* cubic Laves phase HfNi2, r2SCAN structure: r2SCAN+SOC + Boltzmann transport with a constant mean free path (remark: not checked against measurements) transverse orbital magnetoresistance Δρ/ρ (averaged over three axes, with field times mean free path at 100 T nm) 1.1 %, transverse orbital magnetoresistance Δρ/ρ (averaged over three axes, with field times mean free path at 1000 T nm) 49 %, longitudinal orbital magnetoresistance Δρ/ρ (averaged over three axes, with field times mean free path at 100 T nm) 0.26 %, longitudinal orbital magnetoresistance Δρ/ρ (averaged over three axes, with field times mean free path at 1000 T nm) 4.7 %
* ZrO2:(Ga,Ta) in the polar Pca2₁ phase, on 6.25% and 6.25% of cation sites respectively, stress-free, one quasi-random Zr28Ga2Ta2O64 cell, lowest unconstrained path found for polarization reversal in 32 formula units: DFT-r2SCAN (remark: not checked against measurements) switching barrier 12.3 meV per formula unit
* amorphous Al2O3 with 7.2 OH per nm², surface Al atom (bonded to 4 O, and to O of the adsorbate; 1.6 Å below the adsorbate-free surface's top heavy atom) beside intact adsorbed Hf(OMe)4, coverage 0.90 per nm²: PBEsol ΔSCF on r2SCAN+rVV10 geometries (remark: its lab check passed, but had no case like this; one small patch, and a learned potential made the glass; the surface is metastable, as it has a lower form; partly dissociated, with a bond stretched by over 18%; a bond of the surface opens) core-level Al 2p3/2 binding-energy shift (relative to the substrate's own line) 0.39 eV
* cubic RuTi in Pm-3m, vacancy-assisted Mo migration, on Ru's site, paired with a vacancy of Ru: RPBE on r2SCAN geometries (remark: not checked against measurements) solute-vacancy binding energy (positive if they attract) -0.06 eV
* polar orthorhombic ZrO2 (space group 29) with cation-site Sc at 6.25% and compensating O vacancies on 1.56% of the O sublattice, (001) film at -2% biaxial strain, one quasi-random Zr30Sc2O63 cell, single domain, axis 1 the long one and 3 along the polarization as counted from fluorite: DFT (LDA) (remark: not checked against measurements; functionals disagree widely) piezoelectric constant e33 -0.95 C/m²
* Cl adsorption on bare α-MoO3(010), coverage 0.77 per nm²: ωB97M-V//r2SCAN+rVV10 (remark: not checked against measurements) adsorption energy (negative if bound) -0.08 eV, adsorption energy (against half a free Cl2 molecule) 1.17 eV
* o-Hf0.5Zr0.5O2 (Pca2₁, polar), (001) film at -3% biaxial strain, one quasi-random Hf16Zr16O64 cell, single domain, axis 1 the long one and 3 along the polarization as counted from fluorite: r2SCAN+rVV10 (remark: not checked against measurements) elastic constant C11 495 GPa, elastic constant C22 409 GPa, elastic constant C33 437 GPa, elastic constant C23 165 GPa, elastic constant C13 155 GPa, elastic constant C12 228 GPa
* aqueous cleavage of the Ge-N bond of Ge(OH)3-NHGeH3 (a cluster model of germanium oxynitride) by HF with H3O⁺, 3 further explicit waters, etchant at 1 mol/L, its parts already together, associative path: ωB97M-V/SMD//B3LYP-D4 (remark: this method missed its lab check) Gibbs energy of the reactant complex relative to the separated reactants (25 °C) -23.1 kJ/mol, Gibbs energy of the first transition state relative to the separated reactants (Ge-F forms and H transfer, 25 °C) -18.5 kJ/mol, Gibbs energy of the intermediate relative to the separated reactants (adduct, 25 °C) -52.0 kJ/mol, Gibbs energy of the second transition state relative to the separated reactants (Ge-N breaks, 25 °C) 4.3 kJ/mol, Gibbs energy of the product complex relative to the separated reactants (25 °C) -67.8 kJ/mol
* silicon-doped InP (F-43m) with a dopant concentration of 7.3×10²⁰ atoms/cm³ (3.7% of the indium replaced), periodic array of neutral dopants, at the undoped r2SCAN+rVV10 lattice: DFT-r2SCAN (remark: not checked against measurements; rough, as the carriers share unlike valleys) mean linear lattice strain if the cell were freed -0.220 %, linear lattice strain per dopant density -3.03 Å³, calculated change in the band gap from the dopants' lattice strain alone 0.039 eV
* a-In-Ga-O (In:Ga = 1:1) containing an O_i defect, at a site where it rests at charge 0 as a peroxide ion, with O bonded to Ga at 1.90 Å, In at 2.18 Å, In at 2.53 Å, and O bonded to In at 2.13 Å, In at 2.43 Å: HSE06 (relaxed in HSE06) (remark: a learned potential made the glass; not checked against measurements, and a related check on crystals missed; one site in one model) effective correlation energy U -0.44 eV
* cubic Al (aluminum) in Fm-3m, in shear on (001) along [100], other stresses relaxed: RPBE (remark: past the first instability in r2SCAN) true shear stress (at 17.5% shear strain) 4.11 GPa, true shear stress (at 21% shear strain) 3.98 GPa
* gaseous RuI3⁺, quintet, cation of: ruthenium triiodide: B2GP-PLYP-D3(BJ)//ωB97X-D3(BJ) (remark: a ground state's spin is unsure) electronic energy of the triplet relative to the quintet 0.07 eV
* single Cu adatom on a single pseudomorphic layer of Mo on Ta(110): r2SCAN+rVV10 (remark: the added element's arrangement is assumed) distance to the nearest Mo atom (at the easiest hop's saddle) 2.47 Å, height above the clean surface's outermost atom (at the easiest hop's saddle) 1.87 Å, Bader charge (at the easiest hop's saddle) -0.30 e, magnitude of its Hirshfeld spin moment (at the easiest hop's saddle) 0.00 μB
* 4H-SiC in P63mc, Ga on C's site, 4H polytype, hexagonal (h) C site, charge +1, 2 unpaired electrons, no free-carrier scattering, 1e20 defects/cm³, averaged over directions: PBEsol (partly with r2SCAN force constants) + T-matrix and Boltzmann transport (remark: the same calculation in r2SCAN missed its lab check on dopants that give free carriers; the defect's scattering is probably a little low; leaves out scattering by the defect's spin or reorientation; from a small supercell, whose images affect the defect strongly; sensitive to a small gap between the defect's levels) lattice thermal conductivity at 300 K (free paths limited by boundaries to 20 nm) 21.2 W/(m K), lattice thermal conductivity at 300 K (free paths limited by boundaries to 100 nm) 39.1 W/(m K), lattice thermal conductivity at 300 K (free paths limited by boundaries to 1000 nm) 59.6 W/(m K)
* niobium–mercury neutral-atom pair in isolation, lowest electronic state found, head-on collision, by centre-of-mass energy: scalar-relativistic CCSD(T) (remark: not checked against measurements) distance of closest approach (at 1 eV) 2.286 Å, distance of closest approach (at 3 eV) 2.088 Å, distance of closest approach (at 10 eV) 1.813 Å, distance of closest approach (at 30 eV) 1.533 Å, distance of closest approach (at 100 eV) 1.229 Å, distance of closest approach (at 300 eV) 0.979 Å
* InGaZnO4 (amorphous, 6.9 surface OH per nm²), Cl atom (bonded to Si; accepting 2 H bonds from O; one of 2 alike) of intact adsorbed Si2Cl6, coverage 0.86 per nm²: PBEsol ΔSCF on r2SCAN+rVV10 geometries (remark: its lab check passed, but had no case like this; one small patch, and a learned potential made the glass; the surface is metastable, as it has a lower form; at best metastable, as a reacted form is lower; a bond of the surface opens) core-level Cl 2p3/2 binding energy (from the vacuum level of the adsorbate-free surface, calibrated to one measured line) 203.38 eV
* the 180° domain wall on (21-30) in wurtzite BN, an IDB* with a kink every 2½ cells, whose step moves those kinks, at -2% biaxial strain across the polar axis: r2SCAN+rVV10 (remark: this method missed its lab check) expansion across the wall 2 pm
* Pt(CH2)* fragmentation yielding Pt* and CH2* on PtSi(011) with Si as the terminating layer (crystal axes b < a < c): RPBE//rev-vdW-DF2 (remark: this method puts whole depositions too far uphill) reaction energy (each species adsorbed separately) 0.37 eV
* the aqueous cleavage of the Si-Si bond of SiH(OH)-SiH2 in the ring SiH(OH)(SiH2)4 (a cluster model of amorphous silicon) by water, 3 further explicit waters, in pure water, direct path with no adduct: r2SCAN-D4/SMD//B3LYP-D4 (remark: this method missed its lab check) Gibbs energy of the reactant complex relative to the separated reactants (25 °C) 10.0 kJ/mol, Gibbs energy of the first transition state relative to the separated reactants (Si-O forms, Si-Si breaks and H transfer, 25 °C) 83.2 kJ/mol, Gibbs energy of the intermediate relative to the separated reactants (with the bond broken and a new group on the center, 25 °C) 53.9 kJ/mol, Gibbs energy of the second transition state relative to the separated reactants (2 H transfers, 25 °C) 49.1 kJ/mol, Gibbs energy of the product complex relative to the separated reactants (25 °C) -84.3 kJ/mol
* freestanding (111)-oriented HfO2 thin film 3 cation layers thick, cut from the ferroelectric orthorhombic Pca2_1 phase, polar axis c, 1×2 cell, with 1 × (O²⁻ added on the positive face and O²⁻ taken off on the negative face) per 90 Å² cell: one-shot HSE06 on r2SCAN+rVV10 orbitals and geometries (remark: not checked against measurements; the k-mesh can miss a band edge) electron affinity (from the bulk band edge, polarization's positive face) 2.01 eV, electron affinity (from the bulk band edge, polarization's negative face) 1.80 eV
* NH3(ad) + Cl(ad) → NH2(ad) + HCl(ad) on RhSi(011) (MnP prototype, Si termination, b < a < c): harmonic transition-state theory on RPBE//rev-vdW-DF2 log10 of the backward rate constant in s⁻¹ (300 °C, per site at unit coverages) 12.6
* amorphous Ga-Zn oxide (Ga:Zn = 1:5), O atom (bonded to 4 Zn; 2.73 Å from the defect) at interstitial H (charge -1; as H on metal; nearest metals Zn at 1.6 Å, Zn at 1.7 Å, Zn at 2.2 Å, Zn at 2.8 Å and Zn at 3.2 Å): HSE06 on r2SCAN geometries (remark: such values missed their lab check; a learned potential made the glass; usually not the lowest form at this charge; includes a lasting rearrangement of the glass) quadrupole coupling C_Q of ¹⁷O -2.00 MHz
* gas-phase reaction TaCl5 → TaCl4 + Cl: a collision-limit estimate on r2SCAN-D4//PBE0-D3(BJ) with Lindemann falloff (remark: not checked against measurements) log10 of an upper bound on the rate constant in s⁻¹ (300 °C, in 100 Pa of N2) -15.7
* β-Si3N4(0001) with 6.0 NH2/nm² and 6.0 NH/nm², band of the N-H stretch of weakly hydrogen-bonded NH2 bonded to Hf and Si (the lower in wavenumber of 2 such; one mode per cell) at the reacting site after the step N-HfCl3* + NH3 → N-HfCl2(NH2)* + HCl (earlier: HfCl4 binds at N-H and loses Cl as HCl), 1.5 nm² cell: rev-vdW-DF2 (remark: such values missed their lab check in r2SCAN+rVV10; the product may have lower forms) harmonic wavenumber 3247 cm-1
* coincidence interface of Rh(111) with Al-terminated α-Al2O3(0001), matched at 3:1 surface cells, rotated by 30°, Al2O3 strained by -2.2% and -2.2%: DFT-PBEsol (remark: the same calculation in r2SCAN missed its lab check; an idealized interface) work of adhesion 1.45 J/m²
* palladium–mercury neutral-atom pair in isolation, lowest electronic state found, positive if the Hg end is positive: scalar-relativistic r2SCAN dipole moment (1.5 Å apart) 0.42 D, dipole moment (1.6 Å apart) -0.01 D, dipole moment (1.8 Å apart) -0.34 D, dipole moment (2 Å apart) -0.35 D, dipole moment (2.2 Å apart) -0.32 D, dipole moment (2.4 Å apart) -0.28 D
* hexagonal lanthanum oxide in P-3m1, Zn substitutional on La (ZnLa): DD-RSH-CAM (remark: r2SCAN misplaces the host's 4f levels; the host's gap may be too wide; this method missed its lab check) transition level above valence band (+1/-1) 2.10 eV, transition level below conduction band (+1/-1) 4.18 eV, transition level above valence band (-1/-3) 5.36 eV, transition level below conduction band (-1/-3) 0.93 eV
* alpha-quartz silica in P3_221, vacancy–B complex (VO–BSi), charge 0, C1 symmetry, local vibrational mode: the 3rd highest of 4, in a phonon gap: DFT-r2SCAN (remark: its lab check passed, but had no case like this) isotope shift of the harmonic wavenumber (¹⁰B in place of ¹¹B at the defect's B) 7.2 cm-1
* hexagonal CaPt5 in P6/mmm, r2SCAN structure: DFT-HSE06 mean Fermi velocity 7.49 ×10⁵ m/s
* reaction cyclo[C(CCH)CHCHCHCHCH]* → cyclo[C(CCH)CCHCHCHCH]* + H* on Mo(110) precovered with 10.7 O per nm², 1.12 nm² cell: optB88-vdW//rev-vdW-DF2 (remark: not checked against measurements; the layer rearranges into a higher form than its reference, and a lower one may exist; the layer rearranges into a lower form than its reference; the layer has a lower arrangement that the search missed) reaction energy (each species adsorbed separately) 0.42 eV
* Au_6 on clean TaC(100), unreacted with the surface: DFT-PBEsol (remark: the same calculation in r2SCAN+rVV10 missed its lab check; a larger cell may hold a lower, longer shape) energy of the heaped or upright form less the flat-lying form -0.09 eV
* Hf0.5Zr0.5O2:(Al,Ta) in the polar Pca2₁ phase, on 3.12% and 3.12% of cation sites respectively, stress-free, one quasi-random Hf15Zr15AlTaO64 cell, uniform polarization reversal with the polar and spacer layers swapping roles: DFT-r2SCAN (remark: the same calculation in r2SCAN+rVV10 missed its lab check; another path to the same state is lower; real films switch at far lower fields) intrinsic coercive field from the path's steepest slope (forward) 9.8 MV/cm, intrinsic coercive field from the path's steepest slope (backward) 10.2 MV/cm